First-principles data

Zr4Zn3Al (P4/mmm), neutral B interstitial, 32-atom cell, from the pure elements | PET-OMAD-S (machine-learned potential) | E_f 0.26 eV
NiKFr2F6 (I4/mmm, tetragonal), neutral Ni_{i}, 30-atom cell, chemical potentials of the pure elements | r2SCAN (remark: doubtful: it includes the strain energy of another functional's geometry) | E_f -0.29 eV
PdPtLa2P2 (P-6m2, hexagonal), neutral H_{i}, 24-atom cell, chemical potentials of the pure elements | PBEsol | E_f -0.02 eV
SnMnNa2Se4 (I-4, tetragonal), neutral Vac_{Sn}, 32-atom cell, chemical potentials of the pure elements | MACE-MPA-0 (machine-learned potential) | E_f 2.79 eV
ordered Hg0.5Zn0.5Te (Pna2_1, orthorhombic), neutral Vac_{Hg}, 32-atom cell, chemical potentials of the pure elements | PET-MAD-S 1.6 (machine-learned potential) | E_f 1.61 eV
Ta4BaLi3O12 (Im-3, cubic), neutral Vac_{O}, 40-atom cell, chemical potentials of the pure elements | r2SCAN | E_f 6.97 eV
GaAl3As4 (R3m), neutral Ga vacancy (site 2 of 2), 48-atom cell, from the pure elements | MACE-MPA-0 (machine-learned potential) | E_f 2.72 eV
Ta3Ba4LiO12 (Im-3m, cubic), neutral H_{i}, 40-atom cell, chemical potentials of the pure elements | LAK (remark: doubtful: it includes the strain energy of another functional's geometry) | E_f 1.68 eV
In7GaP7Sb (Cm), neutral In-on-P antisite (site 1 of 7), 32-atom cell, from the pure elements | LDA (remark: doubtful: it includes the strain energy of another functional's geometry) | E_f 1.75 eV
AgNi4Zr (F-43m, cubic), neutral Vac_{Zr}, 24-atom cell, chemical potentials of the pure elements | PET-OMat-S (machine-learned potential) | E_f 4.68 eV
Ni6InSb (P-6m2), neutral Ni vacancy (site 1 of 2), 24-atom cell, from the pure elements | PBEsol | E_f 0.87 eV
Bi3Pd12Pt (P4/mmm, tetragonal), neutral Vac_{Pd} (site 1 of 5), 32-atom cell, chemical potentials of the pure elements | MS-B86bl (remark: doubtful: it includes the strain energy of another functional's geometry) | E_f 1.60 eV
Ca2Ni4CuGe3 (P-4m2), neutral Ni-on-Ge antisite (4-fold site), 30-atom cell, from the pure elements | r2SCAN | E_f 1.54 eV
ordered Ta0.5Nb0.5As0.125P0.875 (Cm, monoclinic), neutral Vac_{Nb} (site 4 of 4), 32-atom cell, chemical potentials of the pure elements | LDA (remark: doubtful: it includes the strain energy of another functional's geometry) | E_f 4.89 eV
WLa2O6 (P2_1/c, monoclinic), neutral H_{i}, 36-atom cell, chemical potentials of the pure elements | r²SCAN+D3(BJ) (remark: doubtful: it includes the strain energy of another functional's geometry) | E_f 0.58 eV
Al3Ga3As2Sb4 (Pmm2, orthorhombic), neutral Ga_{Sb} (site 1 of 3), 24-atom cell, chemical potentials of the pure elements | optPBE-vdW (remark: doubtful: it includes the strain energy of another functional's geometry) | E_f 1.18 eV